When an O atom (neighbours Zn at 1.90 Å (which has 4 O), Zn at 1.95 Å (4 O), In at 2.09 Å (5 O), Zn at 2.09 Å (5 O); 3.29 Å from the defect) at an O vacancy (charge 0; the missing O was bonded to 1 In, 1 Ga and 1 Zn; nearest metals Ga at 1.6 Å, In at 2.4 Å, Zn at 2.5 Å, Zn at 2.8 Å and In at 3.0 Å) in amorphous InGaZnO4 (cooled at 270 K/ps) is calculated with DFT-r2SCAN (remark: such values missed their lab check; a learned potential made the glass; it may ionize in a larger cell), the ¹⁷O quadrupole coupling constant (C_Q) is -2.54 MHz and the η (EFG) is 0.52.